First-principles data

Within r2SCAN+rVV10//rev-vdW-DF2, CHCH2CHC adsorbed on Ru(0001) (remark: the same calculation in rev-vdW-DF2 missed its lab check) is found to have a ΔE_form (ref. CH4(g) and H2(g)) of 3.34 eV.

CH3CH2CHC adsorbed on Ru/Si-terminated CsCl-type RuSi(110) was studied in rev-vdW-DF2 (remark: this method missed its lab check), where its ΔE_form (ref. CH4(g) and H2(g)) equals 3.17 eV.